LC-ωPBE-D3(BJ)/SMD//B3LYP-D4 run on Si-O bond of Si(OH)3-OB(OH)2 (model cluster of borosilicate glass) cleaved in water by HF with added HCl, with 3 extra water molecules treated explicitly, 1 mol L⁻¹ preassembled etchant, via an associative pathway (remark: this method missed its lab check; the change with temperature is unreliable) finished: lg(k/s⁻¹) per bond from Eyring theory at 80 °C and c(preassociated etchant) = 1 mol/L = 2.8
r²SCAN+rVV10 run on lone Mo adatom on the In-alloyed Al(111) surface, with In in 25% of top-layer sites (remark: the adatom is metastable, as it's lower once it enters or rearranges the surface; functionals disagree on its spin; the added element's arrangement is assumed) finished: d(ad–Al), shortest, most stable site = 2.52 Å, height h at the preferred adsorption site, above the top atom of the clean surface = 0.58 Å, abs(m_s) of the adatom from Hirshfeld partitioning, lowest-energy adsorption site = 1.86 Bohr magnetons
r²SCAN+rVV10 run on one Zr atom on free-standing monolayer 1H-MoS2 with Re in place of one Mo, at the transition state for passing through finished: nearest-neighbor Zr–Mo distance = 2.90 Å, E_def of the sheet = 7.69 eV
B2GP-PLYP-D3(BJ)//ωB97X-D3(BJ) run on gaseous Ni(OH)(dmap), name: (1-dimethylamino-2-propoxo)(hydroxo)nickel (remark: not checked against measurements; an electronic state is unsure) finished: vertical ionization potential = 8.99 eV
ωB97M-V/SMD//B3LYP-D4 run on reaction in water of the OH⁻ anion with the silicon nitride model compound Si(NH2)3-NH2 to break the Si–N bond, plus 6 explicit H2O, etchant conc. 1 M, proceeding associatively (remark: this method missed its lab check) finished: electronic energy of the reactant complex relative to the isolated reactants = -41.7 kJ mol⁻¹, ΔE_elec of TS1 (Si-O formation) vs. separated reactants = -7.4 kJ mol⁻¹, electronic energy ΔE of the first intermediate (an adduct) with the separated reactants as zero = -46.1 kJ mol⁻¹, relative electronic energy of TS2 (H transfer, separated reactants as zero) = -32.4 kJ mol⁻¹, electronic energy change on forming the second intermediate (an adduct) from the isolated reactants = -65.8 kJ mol⁻¹, relative electronic energy of intermediate 3 (adduct, separated reactants as zero) = -67.4 kJ mol⁻¹
DFT-PBEsol run on perovskite SrHfO3 with 1 Mg for Hf and 1 W for Hf in 8 formula units, lowest arrangement found, stress-free, space group P-1 (remark: not checked against measurements) finished: lowest non-acoustic phonon frequency at the gamma point (40-atom cell, LO-TO splitting omitted) = 65 cm-1, highest zone-centre optical phonon frequency in the 40-atom cell without LO-TO splitting = 831 cm-1
DFT-HSE06 run on α-aluminium oxide, Rh_i, charge-state-specific ground-state geometry (remark: not checked against measurements) finished: (+3/+2) CTL above the VBM = 3.36 eV, pressure coefficient of the energy separation from the VBM up to the (+3/+2) level = -9 meV/GPa, pressure derivative of the (+3/+2) level depth below the conduction-band minimum = 61 meV/GPa
BEEF-vdW on rescaled rev-vdW-DF2 geometries run on inward diffusion of F at the Ni/Si-terminated NiSi(010) surface, axes b < a < c, the most weakly bound atom of an adsorbed layer of 5.2 F atoms/nm² (3 per cell), with the others left on the surface, from its most stable site on the surface to that up to 2.15 Å deep (remark: not checked against measurements; the saddle leads to a state with a displaced host atom) finished: overall energy barrier without zero-point correction = 3.92 eV
rev-vdW-DF2//r²SCAN+rVV10 run on β-ZrF4(100) with one added ZrF4 unit, reaction Zr* + 4 F* + N2H4(g) → ZrF4(N2H4)(g) at the added Zr atom (originally bonded to 6 F), 1.54 nm² cell (remark: not checked against measurements) finished: ΔE_rxn per atom removed (overall reaction) = 0.36 eV
rev-vdW-DF2 + harmonic transition-state theory run on outward diffusion of B at the Al-terminated γ-TiAl(110) surface, indices of the four-atom cell, 1.5 B atoms/nm², from its most stable site 2.15 to 5 Å deep to that up to 2.15 Å deep (remark: not checked against measurements; a whole plane shifted sideways, so it may depend on the slab's size) finished: decadic logarithm of the 200 °C rate coefficient in s⁻¹ = -7.6, decadic logarithm of the 300 °C rate coefficient in s⁻¹ = -3.9, decadic logarithm of the 400 °C rate coefficient in s⁻¹ = -1.4
DFT-r2SCAN run on HfZrO4 (HZO) (P21, #4), Rh_Hf, alloy with ordered site occupancies (remark: the spin is unsure) finished: Rh local moment for q = -2 (PAW sphere) = 0.84 Bohr magnetons
PBE0-D3(BJ)//ωB97X-D3(BJ) run on gas-phase dissociative electron attachment e⁻ + CoCp(PMe3) → Co(PMe3) + Cp⁻ (remark: not checked against measurements; a ground state's spin is unsure) finished: thermodynamic threshold (T = 0 K) = 2.17 eV
r²SCAN with a full core hole run on amorphous mixed oxide of indium, gallium and zinc in the atomic proportions 10:1:1, O atom (neighbours In at 2.00 Å (which has 5 O), In at 2.09 Å (5 O), In at 2.12 Å (6 O)), defect-free, melt-quenched sample 7, broadened by 1 eV, energy scale aligned to the experimental peak of ZnO (remark: not checked against measurements; a learned potential made the glass) finished: cross section at the 1st of 4 maxima in the O K-edge NEXAFS spectrum = 1.03 Mb, cross section at the 2nd of 4 maxima in the O K-edge NEXAFS = 0.61 Mb, O K-edge NEXAFS cross section at the 3rd of 4 maxima = 0.53 Mb, O K-edge XAS peak cross-section (peak 4 of 4) = 0.49 Mb
rev-vdW-DF2 run on bare m-HfO2(001) surface, ordered monolayer of the thiol C6HF5S (R-SH → RS* + H*, R = pentafluorophenyl, H* on a surface anion), coverage 1.9 molecules nm⁻², 1 per surface cell (remark: this kind of calculation missed its lab check; such tilts were far too large; the reference surface relaxed to a lower form) finished: off-normal tilt of the molecular chains = 60 deg
DFT-r2SCAN run on interstitial Cr in a-SiCN:H with 39 at.% H, charge state +1, averaged over the lowest-energy site in each cell (remark: the glass is a bond-switching model) finished: Bader charge of Cr = 0.86 e, spin moment of the whole cell (N↑ − N↓) = 5 Bohr magnetons
r²SCAN+rVV10 on rescaled r²SCAN geometries run on Ta2N (ditantalum nitride) (P-31m, #162), C_i, lowest-energy site, diamond reference for C (remark: not checked against measurements; the lowest interstitial has a host atom off its site, which may take a high barrier to reach; in the undisturbed crystal it would dissolve less, bind to vacancies more strongly and perhaps move faster) finished: solution energy without ZPE correction = -0.36 eV
ωB97M-V/SMD//B3LYP-D4 run on the third transition state in the aqueous oxidation of the Si-Ge bond of Si(OH)2-Ge on an edge of a ten-atom cage cut from silicon and capped with H, as on a (100) face, with Si elsewhere (a cluster model of SiGe) by H2O2, 3 further explicit waters, etchant at 1 mol/L, multistep oxidation; at this point: Ge-O forms, Si-Ge breaks, O-O breaks and 3 H transfers finished: Wiberg bond index (WBI) for the Si-Ge bond to the departing group = 0.60, intrinsic atomic orbital partial charge on the central silicon atom = 1.30 e, IAO-derived partial atomic charge on the Ge being displaced = -0.17 e
optB88-vdW//rev-vdW-DF2 run on splitting of chemisorbed MoOCl3 into adsorbed MoOCl2 and a chlorine adatom on Si-terminated Mo5Si3(110) (remark: the same calculation in rev-vdW-DF2 missed its lab check; the barrier may be too low, as DFT didn't follow the whole path) finished: transition-state energy referenced to the vapour-phase reactant = -3.17 eV
DFT-r2SCAN run on B substituting for Si at the coincidence interface of tetragonal MoSi2(110) with Ru(0001), one solute atom per 1.24 nm², matched at 7:19 surface cells, rotated by 4.2°, Ru strained by 1.6% and 1.3% (remark: not checked against measurements; an idealized interface, with no sites tried inside the Ru) finished: impurity segregation energy at the most favourable site with respect to a substitutional lattice site in bulk MoSi2 (negative = exothermic) = -0.70 eV
DFT-r2SCAN run on additional gallium atom in the amorphous Ta50C25N25 matrix, initially placed in the largest voids and relaxed, averaged over sites (remark: a learned potential made the glass) finished: Bader charge of Ga at rest = 0.06 e, atoms-in-molecules (AIM) volume of Ga at its stable site = 14.3 Å3, Ga magmom, relaxed site = 0 Bohr magnetons, nearest-neighbor distance of Ga in the relaxed structure = 2.07 Å
HSE06 ΔSCF on r²SCAN+rVV10 geometries run on (-111)-oriented monoclinic ZrO2 after surface hydroxylation (4.5 × 10¹⁴ OH/cm² in bridging sites), C atom (bonded to 3 C and Hf; one of 2 alike) of intact adsorbed Hf(MeCp)2Me(OMe), adsorbed at an areal density of 0.75/nm² (remark: not checked against measurements) finished: core-level C 1s binding-energy shift (relative to C bonded to 3 C and Hf in gaseous Hf(MeCp)2Me(OMe)) = -0.66 eV
rev-vdW-DF2 run on (110) face of bare tungsten, ordered monolayer of the carboxylic acid C3H6O2 (R-COOH → RCOO* + ½ H2, R = ethyl), coverage 3.54 molecules nm⁻², 1 per surface cell (remark: this kind of calculation missed its lab check; such changes were mostly too negative; a carboxylate has bent over, and binds through its carbon too) finished: work-function modification Δϕ due to the coating = -1.10 eV
DFT-r2SCAN run on quartz (silicon dioxide) (P3221, #154), C_Si-Ge_Si, total magnetic moment 0 μB for q = 0 and 1 μB for q = -1 (remark: one charge is never the lowest (negative U)) finished: total mass-weighted distortion ΔQ (0/-1) = 5.53 amu^½ Å, largest atom displacement on changing charge state, 0/-1 = 0.68 Å
DFT-r2SCAN run on InP (indium(III) phosphide), Be_In-Si_In, charge 0, Cs symmetry, local vibrational mode: the 11th highest of 12 found about its light atoms, in a phonon gap (remark: its lab check passed, but had no case like this; further local modes may be missing; the cell may be too small) finished: Δω_harm (²⁸Si→³⁰Si at defect Si) = -2.0 cm-1
DFT-r2SCAN run on interstitial Ni in organosilicate glass (SiCOH) where methyl groups number one-third of the Si atoms, charge state +1, averaged over the lowest-energy site in each cell (remark: this method missed its lab check; the glass is a bond-switching model) finished: d_min(Ni–X), X = any neighbouring atom = 2.03 Å
r²SCAN+rVV10 run on SnSSe (S-Sn-Se from the bottom) on HfSe2 bilayer in AbC BcA stacking, bottom-up stacking notation, uppercase anions, strained into a commensurate 1×1 cell (remark: not checked against measurements) finished: interlayer sliding energy measured from the AbC AbC registry = 15.61 meV per unit cell, perpendicular distance between facing atomic planes of neighbouring layers = 3.158 Å, electrostatic potential jump from the vacuum below to the vacuum above = 212.1 mV, interlayer shear mode of rigid layers = 12.4 cm-1, interlayer breathing frequency ω_LB in the rigid-layer model = 27.7 cm-1, Δn_e transferred from the lower to the upper layer = 2.81 ×10¹² cm⁻²
PBEsol ΔSCF on HSE06 geometries run on 4H-SiC/SiO2 heterostructure formed on the polar faces, C atom (bonded to 3 Si at 1.77 to 1.78 Å; 2.1 Å from the defect's centre; 5.7 Å into the 4H-SiC from the interface at the C face (000-1) of 4H-SiC) (the higher in binding energy of 2 such) at a Si vacancy (charge -3; spin moment 1 μB; 6.4 Å into the 4H-SiC from the interface at the C face (000-1) of 4H-SiC) in a stack (remark: atoms' shifts narrowly missed their lab check; one small model of the interface; the mean of any spin-split line) finished: C 1s XPS chemical shift from the mean binding energy in the defect-free 4H-SiC interior = -2.82 eV
PBEsol on HSE06 geometries run on zinc-blende GaAs (F-43m), interstitial W, charge +3, spin 3/2, about Td symmetry, nucleus: As with 4 Ga at 2.51 to 2.53 Å and 1 W at 2.81 Å, 2.81 Å from the atom with the most spin, mean of 6 alike finished: ⁷⁵As nuclear quadrupole coupling constant = -39.7 MHz, atomic spin population (Voronoi partitioning) = 0.090 electrons
DFT-r2SCAN run on amorphous ternary oxide containing indium and zinc in a mole ratio of 2 to 1, O atom (bonded to 1 In and 2 Zn; 2.99 Å from the defect) at an O vacancy (charge +2; the missing O was bonded to 4 In; nearest metals In at 2.3 Å, In at 2.4 Å, In at 2.5 Å, In at 2.8 Å and Zn at 3.4 Å) (remark: not checked against measurements; a learned potential made the glass; without the cell's charged background, about 0.2 eV higher per unit of positive charge; with the core hole its sign may differ) finished: O 1s BE shift (initial state only) vs. mean O BE of the defect-free film = 0.16 eV, initial-state ΔBE(O 1s) vs. the same atom without the defect = 0.44 eV
r²SCAN+rVV10//rev-vdW-DF2 run on AlH2(CH3)(ads) → AlH2(ads) + CH3(ads) on Al/Cu-terminated θ CuAl2(101) (remark: this method puts whole depositions too far uphill) finished: reaction energy with each species adsorbed separately = 0.16 eV
HSE06 on r²SCAN geometries run on amorphous In2O3, In atom (bonded to 5 O and 1 H; to 6 O without the defect; 2.40 Å from the defect) at interstitial H (charge -1; as H on metal; nearest metals In at 2.1 Å, In at 2.2 Å, In at 2.4 Å, In at 2.5 Å and In at 3.2 Å) (remark: such values missed their lab check, which had only other elements; a learned potential made the glass; usually not the lowest form at this charge; includes a lasting rearrangement of the glass) finished: quadrupole coupling constant C_Q of ¹¹⁵In = 151 MHz
G0W0@ωB97X-D3(BJ)//ωB97X-D3(BJ) run on gaseous Mo(PhEt), name: (ethylbenzene)molybdenum (remark: not checked against measurements) finished: binding energy of occupied level 13 counted down from the HOMO, degenerate levels counted once = 14.6 eV, binding energy of occupied level 14 counted down from the HOMO, degenerate levels counted once = 15.3 eV, binding energy of occupied level 15 counted down from the HOMO, degenerate levels counted once = 15.3 eV, binding energy of occupied level 16 counted down from the HOMO, degenerate levels counted once = 16.6 eV, binding energy of occupied level 17 counted down from the HOMO, degenerate levels counted once = 18.5 eV, binding energy of occupied level 18 counted down from the HOMO, degenerate levels counted once = 19.2 eV